Calculated properties

A vacancy of O next to a vacancy of Zr in HfZrO4 (Pc) (on the O site with 1 Hf + 2 Zr neighbours at a mean 2.11 Å, net spin 1 μB at charge +1 and 0 μB at charge 0, in a metastable form at charge +1) was studied in DD-r²SCAN, where its donor level (+1/0) above E_v equals 1.34 eV and its donor level (+1/0) below E_c equals 4.99 eV.
W_Si near the Si4O5N2/Si(001) interface (1.4 Å into the amorphous Si4O5N2 from interface 2, at a site bonded to 1 N + 3 O) was studied in HSE06 (remark: one site in one model; includes a wider rearrangement of the stack; its rebonding leaves an atom further out short of a bond; this method missed its lab check), where its effective correlation energy U (negative for negative-U behavior), charge state 0 equals 0.05 eV and its effective correlation energy U (negative for negative-U behavior), charge state -1 equals 0.84 eV.